| crystal | functional | remark | E_c − E_F at the interface [eV] | E_F − E_v at the interface [eV] |
|---|---|---|---|---|
| Mo on top of CdS(0001) | r²SCAN with HSE06 band edges | this method failed a lab check: a barrier's change between two contacts on one III–V crystal; this method failed a lab check: a barrier's change between two nitrides or other such compounds on Si or Ge | -0.0588 | 2.22 |